DFT results

compound, space group, case, functional, shortest Ga–As bond length at peak stress among bonds present in the unstrained crystal [angstrom], length of the longest original Ga–As bond at the stress maximum [angstrom]
GaAs, F4̄3m, "tensile axis [100], superimposed isotropic tension held at 2 GPa, remaining stresses relaxed, with the hydrostatically expanded crystal as the stress and strain reference", DFT (r2SCAN), 2.71, 2.71